Simulation summary

## Ti5Sn3 (P63/mcm), Ta substituting for Ti (15-fold site), 1 in 20
HSE06 hybrid DFT results
ΔE_sub: 0.76 eV

## tetragonal La₂Au₄GaSi₃ (P4̄m2), lead replacing silicon (PbSi) (4-fold site), 1 out of 12
MS-PBEl results
remark: doubtful: it includes the strain energy of another functional's geometry
ΔE_sub: 0.57 eV

## cotunnite hafnium(IV) oxide, tellurium replacing hafnium (TeHf), 1 out of 8
r²SCAN-L results
remark: doubtful: it includes the strain energy of another functional's geometry
ΔE_sub: 8.93 eV

## tetragonal Ta₂Si (ditantalum silicide) (I4/mcm), cadmium replacing silicon (CdSi), 1 out of 8
HSE06 hybrid DFT results
ΔE_sub: 3.90 eV

## delafossite YCuO₂ (R3̄m), cadmium replacing copper (CdCu), 1 out of 7
r2SCAN meta-GGA results
ΔE_sub: 1.11 eV

## rhombohedral YTl₂InBr₆ (R3), lead replacing thallium (PbTl) (site 2 of 2), 1 out of 6
SevenNet-l3i5 (machine-learned potential) results
remark: doubtful: it relaxed to a cell whose proportions differ from the given one's by over 8%
ΔE_sub: 0.85 eV

## monoclinic KTaO₃ (potassium metatantalate) (C2/m), hafnium replacing tantalum (HfTa), 1 out of 6
optB88-vdW results
remark: doubtful: it includes the strain energy of another functional's geometry
ΔE_sub: 0.91 eV

## hexagonal Mn₂Ni₃Si (P6₃/mmc), tin replacing silicon (SnSi), 1 out of 6
DFT (PBEsol) results
ΔE_sub: 1.88 eV

## hexagonal Sr₄Pd₅Zn₃ (P6̄m2), mercury replacing zinc (HgZn) (site 2 of 2), 1 out of 9
DFT (PBEsol) results
ΔE_sub: -0.18 eV

## monoclinic As₂Se₃ (diarsenic triselenide) (C2/m), gold replacing arsenic (AuAs) (6-fold site), 1 out of 12
DFT (PBEsol) results
remark: doubtful: it includes the strain energy of another functional's geometry
ΔE_sub: 1.13 eV

## tetragonal Cu₂NiZnTe₄ (I4̄2m), selenium replacing tellurium (SeTe), 1 out of 16
SevenNet-0 (machine-learned potential) results
ΔE_sub: -0.21 eV

## tetragonal SrCa₂Ga₂ (I4/mmm), lanthanum replacing strontium (LaSr), 1 out of 5
SOGGA results
remark: doubtful: it includes the strain energy of another functional's geometry
ΔE_sub: -0.02 eV

## monoclinic Si (elemental silicon) (P2₁/m), phosphorus at a substitutional site (PSi) (site 6 of 9), 1 out of 36
MACE-MPA-0 (machine-learned potential) results
ΔE_sub: -0.03 eV

## monoclinic Ca₂Pt₂In₃Ga (Cm), tantalum replacing calcium (TaCa) (next to 3 Ga, 7 In and 3 Pt), 1 out of 8
r2SCAN meta-GGA results
ΔE_sub: 3.04 eV

## tetragonal Zr₂Si (dizirconium silicide) (I4/mcm), antimony replacing silicon (SbSi), 1 out of 8
vdW-DF3-opt2 results
remark: doubtful: it includes the strain energy of another functional's geometry
ΔE_sub: 0.67 eV

## A15 Mo₃Ge, gold replacing molybdenum (AuMo), 1 out of 24
DFT (PBEsol) results
ΔE_sub: 2.52 eV

## zinc-blende cadmium monosulfide (F4̄3m), chromium replacing cadmium (CrCd), 1 out of 16
r²SCAN+rVV10 results
remark: doubtful: the run may have ended in a false, metastable or unconverged electronic or spin state
ΔE_sub: 0.84 eV

## ThCoSb (F-43m), Rh substituting for Co, 1 in 8
PET-OMat-S (machine-learned potential) results
ΔE_sub: -0.90 eV

## monoclinic In₃Al₄As₄Sb₃ (Cm), germanium replacing aluminum (GeAl) (site 4 of 4), 1 out of 12
vdW-DF-cx results
remark: doubtful: it includes the strain energy of another functional's geometry
ΔE_sub: 0.99 eV

## tetragonal PtS (platinous sulfide) (P4₂/m), carbon replacing sulfur (CS), 1 out of 16
r²SCAN+SOC results
remark: doubtful: it includes the strain energy of another functional's geometry
ΔE_sub: 4.10 eV

## CdI2-type hafnium(IV) sulfide, erbium replacing hafnium (ErHf), 1 out of 9
rVV10 results
ΔE_sub: 0.34 eV

## auricupride (AuCu₃), platinum replacing gold (PtAu), 1 out of 8
r²SCAN+rVV10 results
remark: doubtful
ΔE_sub: -0.68 eV

## NpS2 (P4/nmm), As substituting for S (8-fold site), 1 in 16
DFT (PBEsol) results
ΔE_sub: 0.09 eV

## B2 PdAl (Pm3̄m), gallium replacing palladium (GaPd), 1 out of 16
r2SCAN meta-GGA results
ΔE_sub: 1.97 eV